[r2SCAN+rVV10] Ga2IrV3Zr2 (Imm2, No. 44) (remark: doubtful: it includes the strain energy of another functional's geometry): mixing enthalpy with respect to I4/mmm Zr5IrGa2 and I4/mmm V5IrGa2 = 122.8 meV per atom
[HSE06] ZrV4IrGa2 (I4/mmm) (remark: doubtful: it includes the strain energy of another functional's geometry): mixing enthalpy with respect to I4/mmm Zr5IrGa2 and I4/mmm V5IrGa2 = 139.0 meV per atom